Calculated properties

Calculations on MnPtPdNi5 in P4/mmm with TM yield a cell volume per atom of 12.0 Å³/atom. With SevenNet-l3i5 (machine-learned potential), we obtain for CdNi4Hf in F-43m a VRH shear modulus G of 54.98 GPa, a Hill-averaged Young's modulus of 150.8 GPa, a c11 of 252.0 GPa, a c12 of 166.7 GPa, a c44 of 65.16 GPa and a VRH Poisson's ratio of 0.371. Calculations on Ge2SnSiO8 in Pmmm with r2SCAN meta-GGA yield an E_form of -2.04 eV atom⁻¹. With HSE06 hybrid DFT, we obtain for AlLaTeSe in Pm (uniaxially strained by -2.25% along [010], zero transverse strain) a calculated band gap of 0.61 eV. With HSE12s, we obtain for Pd3LiSr3 in Cmcm (+5.4% [010]/[100] shear strain) a near-Fermi-level density of states (DOS, window half-width ≈ 0.4 eV) of 0.365 states/eV per atom, an E_strain of 4.920 meV per atom and a σ_shear of 1.124 GPa. As measured, unstrained BaO (NaCl type, Fm-3m) has a smallest direct gap of 3.98 eV (single crystal, 2 K, direct gap at X point). With HSE06 hybrid DFT, we obtain for B8 BaO (-0.8% (11-20) biaxial strain) a calculated Eg^dir of 3.852 eV, a median ħω of optical transitions of 9.591 eV, an E_strain of 1.230 meV per atom and a direction-averaged in-plane stress σip (positive for tension) of -1.103 GPa. Calculations on TaB12 in Fm-3m with DFT (PBEsol) yield an E_form of -0.01 eV atom⁻¹. Calculations on MoV2Ge2 in P4/mbm with DFT (PBEsol) yield a c33 of 247.0 GPa, a c44 of 120.6 GPa, a VRH Poisson's ratio of 0.299, an aggregate compressional wave velocity VP of 6.256 km/s, a polycrystalline shear wave velocity of 3.350 km/s and a Debye characteristic temperature from elastic data of 461.0 K. Calculations on LaTiP2 in R-3m with DFT-LDA yield a calculated band gap of 0.00 eV. With MACE-MPA-0 (machine-learned potential), we obtain for Ti2VSi2C5 in P3m1 (-1.5% (11-20) biaxial strain) an E_strain of 4.039 meV per atom and a direction-averaged in-plane stress σip (positive for tension) of -3.640 GPa. With DFT (PBEsol), we obtain for InNi5As in P4/mmm a cell volume per atom of 12.7 Å³/atom. With DFT (PBEsol), we obtain for TiTa in P4/nmm (+1.5% (100) biaxial strain) a calculated band gap of 0.00 eV. Calculations on Zn2Au3Nb in P4/mmm with BEEF-vdW yield a near-Fermi-level density of states (DOS, window half-width ≈ 0.2 eV) of 0.428 states/eV per atom. Calculations on perovskite TiCdO3 in Pnma with optB88-vdW (remark: doubtful) yield a me* of 0.83 m_e. With rSCAN, we obtain for Mg4BiSe2Cl in I4/mmm a calculated Eg^dir of 1.893 eV. Calculations on K2Se5 in C2/m with HSE06 hybrid DFT yield an a-axis lattice constant of 10.62 Å, a unit-cell parameter b of 8.394 Å, a lattice constant c of 5.129 Å, a calculated density of 3.779 g/cm^3, an average nearest-neighbor distance ⟨dNN⟩ of 2.683 Å and a ∠(a, c) of the conventional cell of 114.7 degrees.